With GGA-PBEsol, we obtain for CuZr (Pm-3m) a net magnetic moment μ of 0.00 μB per atom.
With GGA-PBE, we obtain for cubic CoCd<sub>2</sub>TeO<sub>6</sub> (Fm-3m) a net magnetic moment μ of 0.32 μB per atom.
Calculations on KLi2FeO3 (Cmcm) with PBE+U yield a net magnetic moment μ of 0.00 μB per atom.
Calculations on orthorhombic PtMnO<sub>4</sub> (Cmmm) with r²SCAN yield a net magnetic moment μ of 0.53 μB per atom.
With GGA-PBE, we obtain for RbCuScN2 (P-4m2) a net magnetic moment μ of 0.13 μB per atom.
Calculations on tetragonal Cu<sub>2</sub>MnGaSe<sub>4</sub> (I-4) (-1% uniaxial strain along [001]) with GGA-PBEsol yield a net magnetic moment μ of 0.50 μB per atom.
Calculations on orthorhombic Cs<sub>6</sub>Gd<sub>4</sub>Hg<sub>12</sub>Tl (Immm) with PBE+U yield a net magnetic moment μ of 0.00 μB per atom.
With GGA-PBE, we obtain for Mg3Co2Ga7 (C2/c) a net magnetic moment μ of 0.00 μB per atom.
Calculations on IrCo5 (Amm2) (-1% biaxial strain in the (100) plane) with GGA-PBE yield a net magnetic moment μ of 1.37 μB per atom.
With GGA-PBE, we obtain for monoclinic NiZnSSe (Cm) a net magnetic moment μ of 0.00 μB per atom.
With HSEsol, we obtain for rhombohedral DyTlSeTe (R3m) a net magnetic moment μ of 1.22 μB per atom.
With GGA-PBEsol, we obtain for cubic Co (cobalt) (Im-3m) (remark: doubtful) a net magnetic moment μ of 1.74 μB per atom. When it is measured, the saturation moment per atom is 1.41 μB (bcc).